DFT results

r2SCAN+rVV10 run on orthorhombic NiGe (Pnma), (101) surface, no spin finished: work function Φ = 5.00 eV
r²SCAN run on InIr2B2 (I4/mmm), (001) surface plane finished: specific surface energy = 1.24 J m⁻²
r²SCAN run on Ir3Ba2O8 (C2/m) finished: compression modulus = 121 GPa
HSE run on BaGe3O4 (P-62c) finished: net magnetization = 0.00 Bohr magnetons per atom
r²SCAN run on Al2Ti5C2N (R-3m) finished: r2SCAN square-wire resistivity ρ (w = 8 nm, T = 300 K, any SOC correction included) = 36.7 micro-ohm cm, r2SCAN Drude scattering time τ of electrons at 300 K, including any SOC correction = 18.5 fs, phonon contribution to the electrical resistivity at 77 K (Ziman formula) = 1.64 micro-ohm cm, plasma frequency ωp (r²SCAN, with any spin-orbit correction) = 3.04 eV, phonon-limited TCR at 300 K (r2SCAN, including any SOC correction) = 0.449 % per K, maximum-to-minimum directional resistivity ratio from r2SCAN with any spin-orbit coupling correction = 3.06
r²SCAN run on SrV2O6 (strontium metavanadate) (Pbcn) finished: ρ = 4.27 g/cc, ΔE vs. competing phases = 23 meV per atom, cohesive energy per atom = 5.93 eV/atom
linear response in r2SCAN run on In3S4 (C2/m) finished: λe-ph = 0.64
r2SCAN+rVV10 run on BaSbSe2F (P-1) finished: G-modulus = 15 GPa, Young's modulus = 37 GPa
HSE run on Ga3CuAs2Te2 (P-4m2) finished: heat of formation = -0.42 eV/atom
r²SCAN run on Sc3AsS2 (P-3m1) finished: volume = 18.6 A^3/atom
r²SCAN run on ZnMgO2 (Pna21), temperature: 300 finished: c-axis lattice thermal conductivity at 300 K from the Boltzmann transport equation with r2SCAN = 27.99 W/(m·K), increase in κL from natural abundance to isotopically pure at 300 K in r2SCAN = 5.6 %
r²SCAN run on Zr2Hf3Sc (P-62m), (10-10) surface plane finished: specific surface energy = 1.76 J m⁻²
r2SCAN+rVV10 run on Tl2SnTeSe4 (I4/mcm) finished: net magnetization = 0.00 Bohr magnetons per atom
r²SCAN run on Fe7Ga3 (C2/m) finished: volume = 12.4 A^3/atom
r2SCAN+U+V (U and V by linear response) run on MoLi2Br6 (R-3), element: Mo finished: r2SCAN+U+V band gap = 0.93 eV
r²SCAN run on Zn2GeSe4 (I-4) finished: maximum electromechanical coupling coefficient k_t² = 0.112 %, highest longitudinal piezoelectric charge constant = 1.4 pC/N, e33,max = 0.10 C/m2, maximum e31,f = 0.09 C/m2, maximum longitudinal piezoelectric voltage coefficient = 15.5 mV m/N, (e31,f²/ε)_max = 0.1 GPa
r²SCAN run on Co2FeMn (P4/mmm) finished: mean interband contribution to Im ε between 800 and 2500 nm = 29.2, volume-normalized absorption cross-section of a small spherical particle in water, averaged over λ = 700–1350 nm = 4.9 μm² per μm³, volume-normalized absorption cross-section of a small spherical particle in water, averaged over λ = 400–700 nm = 11.2 μm² per μm³
G₀W₀@r2SCAN run on Pb(OH)Cl (Pnma) finished: G₀W₀ onset energy for fast impact ionization by hot electrons = 8.16 eV, theoretical G₀W₀ QP energy gap taken as input to the ionization rates = 5.29 eV, G_0W_0 lifetime τe at E − E_CBM = 15 eV = 0.92 fs
PBE0 run on CaTe (Pm-3m) finished: heat of formation = -1.53 eV/atom; vs measured: CaTe (B1, Fm-3m): formation enthalpy -263.6 kJ/mol, or -1.366 eV/atom (298.15 K)
AMSET without the carriers' screening of phonons (r2SCAN's bands fitted to HSE06's, with spin-orbit coupling) run on CuCdGaS3 (Cm) finished: n-type carrier mobility at 900 K computed with AMSET = 68 cm²/(V s), AMSET power factor at 900 K and optimal electron doping = 5.8 μW/(cm K²), Seebeck coefficient calculated with AMSET at 900 K and an electron concentration of 10¹⁹ cm⁻³ = -232 μV/K, zT_max (n-type, 900 K, assumed κ_lat) = 0.40, AMSET-calculated n-type mobility at 900 K along the axis with the second-highest mobility = 67 cm²/(V s), Fröhlich scattering rate for electrons in the pristine material at 900 K = 109.5 per ps
AMSET without the carriers' screening of phonons (r2SCAN's bands fitted to HSE06's, with spin-orbit coupling) run on layered perovskite Ti2Ca3O7 finished: relative contribution of polar optical phonons to hole scattering in the pure crystal at 900 K = 88 %, p-type power factor anisotropy at 900 K (AMSET, best-axis peak over worst-axis value at the same doping) = 2.1, peak thermoelectric power factor (PF) for holes along the most favorable axis calculated with AMSET at 900 K = 2.3 μW/(cm K²), p-type conductivity at p = 10¹⁹ cm⁻³ and 900 K (AMSET) = 0.00 S/cm, μp from AMSET at 900 K and 10¹⁹ holes/cm³ = 0.0 cm²/(V s)
r²SCAN run on Mg3TeSe2 (Cc) finished: r2SCAN-BTE phonon thermal conductivity at 300 K, maximised over all directions = 11.23 W/(m·K)
GGA-PBEsol run on Al2Ge2O7 (C2/c) finished: heat of formation = -2.31 eV/atom
GGA-PBEsol run on stannite SnHgCu2Te4 finished: theoretical E_gap = 0.00 eV
Boltzmann equation in the hybrid HSE06 run on La2Sn2O7 (lanthanum stannate) (Fd-3m) finished: relative coherence contribution to the lattice thermal conductivity at 300 K (BTE, HSE06) = 7.00 %, anisotropy factor κ_lat(max)/κ_lat(min) at T = 300 K from the BTE with the HSE06 hybrid functional = 1.00, smallest eigenvalue of κ_lat (HSE06, phonon BTE, T = 300 K) = 6.53 W/(m·K), phonon ⟨Γ/ω⟩ at 300 K (HSE06, BTE) = 2.30 %, orientation-averaged phonon thermal conductivity at 300 K calculated with the HSE06 hybrid functional = 6.53 W/(m·K)
r²SCAN run on Ni2B (dinickel boride) (Pnma), (001) surface plane, treated as non-magnetic finished: specific surface energy = 2.33 J m⁻²
AMSET without the carriers' screening of phonons (r2SCAN's bands fitted to HSE06's, with spin-orbit coupling) run on SbAsTe3 (C2/m), temperature: 900, bands: hse06, carriers: holes, doping: 19 finished: relative contribution of polar optical phonons to hole scattering in the pure crystal at 900 K = 83 %, inverse hole lifetime due to polar phonons in the impurity-free crystal at 900 K = 103.5 per ps, Seebeck coefficient calculated with AMSET at 900 K and a hole concentration of 10¹⁹ cm⁻³ = 58 μV/K
r²SCAN run on Pd3SrP2 (C2/m) finished: G-modulus = 46 GPa, Young's modulus = 123 GPa
r2SCAN, from the elastic constants run on AlCa3As3 (Pnma) finished: vL (polycrystal) = 5.12 km/s, polycrystalline transverse sound velocity = 3.03 km/s, elastic Debye temperature = 343 K
r²SCAN run on Hf3SiC (Cmcm), (011) surface plane finished: work function Φ = 3.80 eV
AMSET without the carriers' screening of phonons (r2SCAN's bands fitted to HSE06's, with spin-orbit coupling) run on Sn2BaS3 (P21/m) finished: relative contribution of polar optical phonons to hole scattering in the pure crystal at 900 K = 99 %, p-type power factor anisotropy at 900 K (AMSET, best-axis peak over worst-axis value at the same doping) = 2.5, peak thermoelectric power factor (PF) for holes along the most favorable axis calculated with AMSET at 900 K = 2.8 μW/(cm K²), p-type conductivity at p = 10¹⁹ cm⁻³ and 900 K (AMSET) = 6 S/cm, μp from AMSET at 900 K and 10¹⁹ holes/cm³ = 4 cm²/(V s)
HSE run on CoBi6O12 (P-1) finished: theoretical smallest valence-to-conduction band separation at the same k-point = 1.08 eV, theoretical Eg (with SOC) = 0.95 eV